Task: estimate the PBEsol result for zinc-blende GaSb (F-43m) (-3% uniaxial strain along [111]).
Answer: atomic volume 28.1 A^3/atom

Q: What does LDA give for tetragonal copper thallium telluride (Cu2TlTe2) (I4/mmm)?
A: The atomic volume is 22.5 A^3/atom.

Task: estimate the PBEsol result for trigonal cobalt iridium silicide (Co2IrSi6) (P-3m1).
Answer: atomic volume 13.4 A^3/atom

Q: What does rev-vdW-DF2 give for tetragonal magnesium copper oxide (MgCuO2) (P4mm)?
A: The atomic volume is 13.3 A^3/atom.